First-principles data

Within PET-MAD-S 1.6 (machine-learned potential), GaAlBAs3 (Imm2) is found to have a B0 of 82 GPa.
Within DFT (PBEsol), MgZnTe2 (P-4m2) (-0.75% biaxial strain in the (001) plane) is found to have a volume per atom of 30 A^3/atom.
Within DFT (PBEsol), Rb3ClBr2 (P-3m1) is found to have an average electron effective mass of 0.38 m_e.
Within r2SCAN meta-GGA, wurtzite GaSb (P6_3mc, hexagonal) is found to have a formation enthalpy of -0.2 eV per atom. In experiments on GaSb (ZnS type, F-43m), the formation enthalpy is -41.7 kJ/mol (298 K).
GeSe2 (I-42d, tetragonal) was studied in r2SCAN+D3(BJ)-ATM, where its calculated min. direct gap equals 2.237 eV. In the lab, GeSe2 (P21/c) shows a band gap of 2.5 eV (crystalline).
Al3As4In (P-43m, cubic) was studied in r2SCAN meta-GGA, where its frequency of the lowest Γ-point optical mode (negative values denote imaginary frequencies) equals 75.65 cm⁻¹, its Tr(κL)/3 at 300 K equals 31.67 W/m-K and its mean phonon thermal conductivity κph at 300 K, excluding phonon-isotope scattering equals 31.76 W/m-K.
Within DFT (PBEsol), SrSi4O9 (C2) is found to have a formation enthalpy of -2.9 eV per atom.
AuH2Li (R-3m, rhombohedral) (under uniaxial strain of -1.5% in the [0001] direction) was studied in WC, where its volume per atom equals 10 A^3/atom.
MgOY3 (Pm-3m, cubic) was studied in SCAN+rVV10, where its volume per atom equals 22 A^3/atom.
Within PET-MAD-S 1.6 (machine-learned potential), CdHg3Te4 (R3m) (at 1 GPa) is found to have a frequency of the lowest Γ-point optical mode (negative values denote imaginary frequencies) of 11.76 cm⁻¹.
Within rVV10, ScGeSe3 (R-3) is found to have a B0 of 33 GPa.
Al3As5Ga2 (Cm, monoclinic) (under uniaxial strain of -1.6% in the [100] direction) was studied in DFT (PBEsol), where its E_strain equals 2.252 meV per atom and its uniaxial stress (tension positive) equals -1.979 GPa.
Within mBEEF, LaSiTi (P4/nmm, tetragonal) is found to have a density of states within about 0.2 eV of the Fermi energy of 1.199 states/eV per atom.
Li2S3SeTa2 (P3m1, trigonal) (under uniaxial strain of +1.5% in the [1-100] direction) was studied in DFT (PBEsol), where its volume per atom equals 16 A^3/atom.
Within GW (G0W0 from r2SCAN), ScAgTe2 (P-421m) is found to have a calculated min. direct gap of 1.309 eV.
CaMg2Sb2 (P-3m1, trigonal) was studied in HSE06@PBE, where its calculated energy band gap equals 1.3 eV.